Calculated properties

the reaction MoH2Cp2* → MoHCp2* + H* on Si-terminated hexagonal MoSi2(10-11) was studied in optB88-vdW//rev-vdW-DF2 (remark: the same calculation in rev-vdW-DF2 missed its lab check), where its barrier height from the adsorbed reactant to the transition state equals 0.30 eV and its transition-state energy relative to the gas-phase reactant equals -1.04 eV.
the reaction CH4* → CH3* + H* on Mo(110) precovered with 7.1 CH3 per nm² (1.12 nm² cell) was studied in RPBE//rev-vdW-DF2 (remark: the layer rearranges into a higher form than its reference, and a lower one may exist; the reactant is unbound in this method, so this means little), where its barrier height from the adsorbed reactant to the transition state equals 1.60 eV.
the surface reaction PFO_ads → PF_ads + O_ads on single-crystal Ru(0001) was studied in rev-vdW-DF2 (remark: this method missed its lab check), where its barrier height from the adsorbed reactant to the transition state equals 0.96 eV.
Within r2SCAN+rVV10//rev-vdW-DF2, the surface reaction H2O2_ads → OOH_ads + H_ads on single-crystal Rh(111) (remark: the same calculation in rev-vdW-DF2 missed its lab check; only an estimate, as no saddle converged; the slab's lower magnetic state isn't used; further bonds break past the saddle) is found to have a barrier height from the adsorbed reactant to the transition state of 0.42 eV and a transition-state energy relative to the gas-phase reactant of -0.37 eV.
scission of surface-bound CCCHCO into surface-bound CHCC and CO on Co(0001) was studied in r2SCAN+rVV10//rev-vdW-DF2 (remark: the same calculation in rev-vdW-DF2 missed its lab check; its magnetic state may differ from rev-vdW-DF2's), where its barrier height from the adsorbed reactant to the transition state equals 0.49 eV.
CH2N(ads) → HCN(ads) + H(ads) on Al-terminated γ-TiAl(110) was studied in r2SCAN+rVV10//rev-vdW-DF2 (remark: the same calculation in rev-vdW-DF2 missed its lab check; the slab's lower magnetic state isn't used), where its barrier height from the adsorbed reactant to the transition state equals 0.65 eV.
Within rev-vdW-DF2, the reaction cyclo[C(CH2CH3)(O)CHCHCHCH]* → (EtCp)* + O* on Ir(211) (remark: this method missed its lab check) is found to have a barrier height from the adsorbed reactant to the transition state of 1.07 eV.
Within RPBE//rev-vdW-DF2, *Ta(CH2)(CH3)2Cl2 → *Ta(CH3)2Cl2 + *CH2 on the Al-terminated (110) facet of Al3Ta is found to have a barrier height from the adsorbed reactant to the transition state of 0.47 eV.
Within r2SCAN+rVV10//rev-vdW-DF2, the elementary step CHOH* → HCO* + H* on the Si-terminated (011) surface of IrSi (axes b < a < c) (remark: the same calculation in rev-vdW-DF2 missed its lab check) is found to have a barrier height from the adsorbed reactant to the transition state of 0.44 eV.
Within RPBE//rev-vdW-DF2, C2H6* → 2 CH3* on Cu(111) (remark: the reactant is unbound in this method, so this means little) is found to have a barrier height from the adsorbed reactant to the transition state of 3.15 eV.
dissociation of adsorbed CH3C(O)CHC(C)O into CH3C(O)CHCC* and O* on Si-terminated CoSi2(111) was studied in r2SCAN+rVV10//rev-vdW-DF2 (remark: the same calculation in rev-vdW-DF2 missed its lab check; the surface itself rearranges), where its barrier height from the adsorbed reactant to the transition state equals 0.84 eV.
Within optB88-vdW//rev-vdW-DF2, the reaction AlH3Br* → AlH2Br* + H* on W(110) (remark: the same calculation in rev-vdW-DF2 missed its lab check) is found to have a barrier height from the adsorbed reactant to the transition state of 0.06 eV.
Within r2SCAN+rVV10//rev-vdW-DF2, Mo(NH2)Br* → Mo(NH)Br* + H* on the Mo/N-terminated β-Mo2N(001) surface (remark: the same calculation in rev-vdW-DF2 missed its lab check; the program warned about an electronic state) is found to have a barrier height from the adsorbed reactant to the transition state of 1.23 eV.
the surface reaction SiI2N(CH3)2* → N(CH3)2* + SiI2* on the Si termination of TiSi(210) indexed with b < c < a was studied in r2SCAN+rVV10//rev-vdW-DF2 (remark: the same calculation in rev-vdW-DF2 missed its lab check; the barrier may be too low, as DFT didn't follow the whole path), where its barrier height from the adsorbed reactant to the transition state equals 1.51 eV.
the reaction Ta(CH3)3(NH3)Cl2* → Ta(CH3)2(NH3)Cl2* + CH3* on N-terminated ε-TaN(10-11) was studied in optB88-vdW//rev-vdW-DF2 (remark: the same calculation in rev-vdW-DF2 missed its lab check; the barrier may be far too high, as the path may not begin at the reactant's lowest pose), where its barrier height from the adsorbed reactant to the transition state equals 0.65 eV.
Within RPBE//rev-vdW-DF2, the reaction Ni(CH2CHCH2)(Cp)* → Ni(CH2CHCH2)* + (Cp)* on Ni/Si-terminated NiSi(111) (remark: DFT didn't follow the whole path) is found to have a barrier height from the adsorbed reactant to the transition state of 0.43 eV and a transition-state energy relative to the gas-phase reactant of -0.14 eV.
Within r2SCAN+rVV10//rev-vdW-DF2, SiClN(C(CH3)(NCH(CH3)2))(CH(CH3)2)* → iPr-amd* + SiCl* on the Ni-terminated δ-Ni2Si(100) surface (axes b < a < c) (iPr-amd: N,N'-diisopropylacetamidinate) (remark: the same calculation in rev-vdW-DF2 missed its lab check) is found to have a barrier height from the adsorbed reactant to the transition state of 0.85 eV.
Within r2SCAN+rVV10//rev-vdW-DF2, the decomposition of chemisorbed or physisorbed CH3CH2CH2CH2 to surface-bound CH3CH2CH2CH and H on Al/Sc-terminated Al3Sc(111) (remark: the same calculation in rev-vdW-DF2 missed its lab check) is found to have a barrier height from the adsorbed reactant to the transition state of 0.95 eV.
Within RPBE//rev-vdW-DF2, the elementary step cyclo[C(CC)CCHCHCH]_ads → CCHCHCHCCC_ads at the Al/Ni-terminated NiAl(110) surface is found to have a barrier height from the adsorbed reactant to the transition state of 1.40 eV.
Within r2SCAN+rVV10//rev-vdW-DF2, CH3NH* dissociation into CH3* and NH* on the Hf/N-terminated HfN(100) surface (remark: the same calculation in rev-vdW-DF2 missed its lab check; the program warned about an electronic state) is found to have a barrier height from the adsorbed reactant to the transition state of 2.14 eV.
the elementary step Pt(CH3)(CO)2* → Pt(CH3)(CO)* + CO* on Si-terminated PtSi(011) (b < a < c setting) was studied in RPBE//rev-vdW-DF2, where its barrier height from the adsorbed reactant to the transition state equals 0.33 eV.
SiClF3* → SiClF2* + F* on C49 TiSi2(021) (Si-terminated, a < c < b setting) was studied in optB88-vdW//rev-vdW-DF2 (remark: the same calculation in rev-vdW-DF2 missed its lab check; DFT didn't follow the whole path), where its barrier height from the adsorbed reactant to the transition state equals 0.53 eV and its transition-state energy relative to the gas-phase reactant equals 0.21 eV.
dissociation of adsorbed CHNH2 into CHNH* and H* on Si-terminated NbSi2(10-12) was studied in r2SCAN+rVV10//rev-vdW-DF2 (remark: the same calculation in rev-vdW-DF2 missed its lab check; the surface itself rearranges), where its barrier height from the adsorbed reactant to the transition state equals 1.08 eV.